DFT results

Crystal, System, Functional, Remark, ΔE_TS relative to the clean surface (gas-phase reference for both) [eV]
the reaction Al(CH3)3* → Al(CH3)2* + CH3* on Al/Ni-terminated NiAl(110) precovered with 3.0 (EtCp) per nm², 1.64 nm² cell, r2SCAN+rVV10//rev-vdW-DF2, "the same calculation in rev-vdW-DF2 missed its lab check on clean surfaces' barriers; the saddle has no imaginary mode on a rigid slab; the layer rearranges into a higher form than its reference, and a lower one may exist; it binds differently on the clean surface; the clean surface's cell may differ in width", 1.24
dissociation of adsorbed TaCl into adsorbed Ta and Cl on Al-terminated Al3Ta(110) precovered with 17.2 Al per nm², cell cross-section 1.4 nm^2, rev-vdW-DF2, "this method missed its lab check on clean surfaces' barriers; a lower path, on which other bonds change too, may exist", 0.12
reaction RhCp(CO)2* → Rh(CO)2* + (Cp)* on Rh(211) precovered with 7.3 CO per nm², cell cross-section 1.78 nm^2, RPBE//rev-vdW-DF2, "the barrier may be too high, as the path starts above the reactants' lowest state; the clean surface's value is doubtful", 3.33
reaction Ru(C6H6)(chd)* → Ru(chd)* + C6H6* on Al-terminated RuAl(100) precovered with 4.3 C2H5 per nm², "1.61 nm² cell, chd: 1,3-cyclohexadiene", rev-vdW-DF2, "this method missed its lab check on clean surfaces' barriers; the barrier may be too high, as the path starts above the reactants' lowest state; the saddle has no imaginary mode on a rigid slab; the clean surface's value is doubtful", 0.46
the reaction Ru(EtCp)(dmpd)* → Ru(EtCp)* + dmpd* on Ru(10-15) precovered with 1.2 dmpd per nm², "1.69 nm² cell, dmpd: 2,4-dimethylpentadienyl", r2SCAN+rVV10//rev-vdW-DF2, the same calculation in rev-vdW-DF2 missed its lab check on clean surfaces' barriers; the clean surface was searched harder than the layer, 1.94
"SiH3N(CH3)2* → SiH2N(CH3)2* + H* on CoSi2(111), Si-terminated, 1.3 iPr-amd nm⁻² precoverage", "1.49 nm² cell, iPr-amd: N,N'-diisopropylacetamidinate", r2SCAN+rVV10//rev-vdW-DF2, the same calculation in rev-vdW-DF2 missed its lab check on clean surfaces' barriers; the clean surface was searched harder than the layer; the clean surface's cell may differ in width; the clean surface's value is doubtful, 0.81
Ir(acac)(CO)2* → Ir(acac)(CO)* + CO* on Ir(211) (B precoverage 2.2 nm⁻²), "1.82 nm² cell, acac: acetylacetonate", RPBE//rev-vdW-DF2, it binds differently on the clean surface, 0.58
the reaction SiH3N(CH3)2* → SiH2N(CH3)2* + H* on Ni/Si-terminated NiSi(111) precovered with 1.9 dmap per nm², "1.54 nm² cell, dmap: 1-dimethylamino-2-propoxide", r2SCAN+rVV10//rev-vdW-DF2, the same calculation in rev-vdW-DF2 missed its lab check on clean surfaces' barriers; the layer has a lower arrangement that the search missed; it binds differently on the clean surface; the clean surface's cell may differ in width; the clean surface's value is doubtful, 0.22
MoCl5* → MoCl4* + Cl* on Mo(321) precovered with 10.8 H/nm², cell cross-section 1.11 nm^2, optB88-vdW//rev-vdW-DF2, "the same calculation in rev-vdW-DF2 missed its lab check on clean surfaces' barriers; the saddle has no imaginary mode on a rigid slab; the layer rearranges into a higher form than its reference, and a lower one may exist; the clean surface was searched harder than the layer; the clean surface's value is doubtful; further bonds break past the saddle", 2.04
SiH4* → SiH3* + H* on the Si-terminated NiSi2(111) surface with 7.8 CO/nm² preadsorbed, cell cross-section 1.15 nm^2, RPBE//rev-vdW-DF2, "the layer has a lower arrangement that the search missed; counts from the reactant's rearranged layer; the top may be too high, as its layer is in a higher form than the reactant's; the layer is metastable; only an estimate, as no saddle converged; it binds differently on the clean surface", 0.14
reaction TiCl4* → TiCl3* + Cl* on Al-terminated γ-TiAl(110) precovered with 8.8 Cl per nm², cell cross-section 1.37 nm^2, RPBE//rev-vdW-DF2, "the layer has a lower arrangement that the search missed; the surface itself rearranges; the layer rearranges into a higher form than its reference, and a lower one may exist; the search may have missed a lower arrangement of the layer; may include a further rebuilding of the surface; the layer is metastable; only an estimate, as no saddle converged; it binds differently on the clean surface", 5.56
the reaction SiH3N(CH3)2* → N(CH3)2* + SiH3* on Si-terminated TaSi2(10-12) precovered with 7.9 CH3O per nm², 1.53 nm² cell, rev-vdW-DF2, "this method missed its lab check on clean surfaces' barriers; the layer has a lower arrangement that the search missed; the surface itself rearranges; counts from the reactant's rearranged layer; the top may be too high, as its layer is in a higher form than the reactant's; the search may have missed a lower arrangement of the layer; may include a further rebuilding of the surface; only an estimate, as no saddle converged; it binds differently on the clean surface", 2.34
SiCl4* → SiCl3* + Cl* step on a CoSi(100) slab with Co/Si termination and 1.3 iPr-amd per nm² already adsorbed, "1.56 nm² cell, iPr-amd: N,N'-diisopropylacetamidinate", optB88-vdW//rev-vdW-DF2, the same calculation in rev-vdW-DF2 missed its lab check on clean surfaces' barriers; DFT didn't follow the whole path; the clean surface's cell may differ in width, -0.01
"SiH3Cl* → SiH3* + Cl* on F-precovered, Si-terminated NbSi2(10-12) (16.3 F/nm²)", cell cross-section 1.53 nm^2, RPBE//rev-vdW-DF2, "the layer has a lower arrangement that the search missed; the barrier may be too high, as the path starts above the reactants' lowest state; the saddle has no imaginary mode on a rigid slab; the surface itself rearranges; the layer rearranges into a higher form than its reference, and a lower one may exist; may include a further rebuilding of the surface; it binds differently on the clean surface", 4.67
reaction Ti(C6H6)2* → Ti(C6H6)* + C6H6* on Si-terminated C54-TiSi2(111) precovered with 7.7 CH3 per nm², cell cross-section 1.82 nm^2, rev-vdW-DF2, this method missed its lab check on clean surfaces' barriers; the surface itself rearranges; it binds differently on the clean surface; the clean surface's value is doubtful, 1.68
Si2H6* + Br* → SiH3SiH2* + HBr* step on Si-terminated MoSi2(112) (tetragonal phase) at 6.5 nm⁻² Br precoverage, cell cross-section 1.24 nm^2, r2SCAN+rVV10//rev-vdW-DF2, "the same calculation in rev-vdW-DF2 missed its lab check on clean surfaces' barriers; the layer has a lower arrangement that the search missed; the barrier may be too high, as the path starts above the reactants' lowest state; the surface itself rearranges; the layer rearranges into a higher form than its reference, and a lower one may exist", 1.37